Crystal, Space group, Theory, Remark, net magnetic moment μ [μB per atom]
W3Nb2HfMgLi2O18, "P3, trigonal", HSE, -, 0.0
cubic GeTe, Fm-3m, r²SCANh, -, 0.0
ZnAgSiTe3, "P21/c, monoclinic", r²SCAN, -, 0.0
CsSr10SnSb9, Iba2, r²SCAN+rVV10, -, 0.0
Sn4Sb3, R-3m, r²SCAN, -, 0.0
VB3, "C2/m, monoclinic", r²SCAN, -, 0.0
Pd5BaSb4, "I-4, tetragonal", r²SCAN, -, 0.0
ordered ZnSe0.2S0.8, "I-4m2, tetragonal", r²SCAN, -, 0.0
BeF2, "P42/nmc, tetragonal", r²SCAN+rVV10, -, 0.0
TiBi8F6, "P4212, tetragonal", r²SCAN, -, 0.0
V2Te2O7F2, "P-1, triclinic", r²SCAN+U+rVV10, the magnetic order is undecided, 0.2
Sc7LuO4, "R3m, rhombohedral", r²SCAN, -, 0.0
Na2BaPdV2O8, P-1, r²SCAN+rVV10, -, 0.0
layered monoclinic GeSe2, -, HSE06+D3, -, 0.0
InPd, "P6/mmm, hexagonal", r²SCAN+rVV10, -, 0.0
MgNi3O7, P-1, r²SCAN, -, 0.0
NH4Cl, "R3m, rhombohedral", rev-vdW-DF2, -, 0.0
ZnTl2SiTe4, "I-42m, tetragonal", r²SCAN, -, 0.0
MgNiO2, Fd-3m, r²SCAN+U, -, 0.5
FeSrBa4Sb2O12, "I4/mmm, tetragonal", r²SCAN+U, -, 0.0
ordered In0.5Ga0.5O, "I4/mcm, tetragonal", HSE06+D3, -, 0.0
NiCsO2, "P-1, triclinic", r²SCAN+U, -, 0.0
Ni4Si, "I4/m, tetragonal", r²SCAN, the magnetic order is undecided, 0.0
Bi2Pb2Te2Se3, "P-3m1, trigonal", HSE06+D3, -, 0.0
TaSmO4, "Cmc21, orthorhombic", r²SCAN, 4f moments left out, 0.0
Rb6GaP2, Ibam, r²SCAN, the magnetic order is undecided, 0.0
Mo2Zr2GeC3, "P63/mmc, hexagonal", r²SCAN, -, 0.0
orthorhombic BiSbSe3, -, r²SCAN+rVV10, -, 0.0
Mo2ZrScC4, "P-3m1, trigonal", GGA-PBEsol, -, 0.0
Cr12O17S, "P2/c, monoclinic", r²SCAN+U, -, 0.0
Se3S, "P3121, trigonal", HSEsol, -, 0.0
Ga3Pt2, "P63/mmc, hexagonal", GGA-PBEsol, -, 0.0